GGA-PBEsol predicts that an adsorbed Co monomer at a type-B step (triangular microfacet) on Cu(111) (remark: the same calculation in r2SCAN+rVV10 missed its lab check on barriers) has an activation energy for adatom hopping on the upper terrace of 0.056 eV, a hop barrier for an adatom attached at the step's foot, moving along the step of 0.353 eV, a step-down diffusion barrier via the hopping mechanism, relative to the upper-edge site of 0.691 eV, an E_ES (hopping), descent saddle relative to terrace saddle of 0.619 eV, a step-descent barrier by exchange, from the upper step edge of 0.094 eV and an Ehrlich-Schwoebel (ES) barrier, exchange mechanism, as descent saddle minus terrace saddle of 0.022 eV.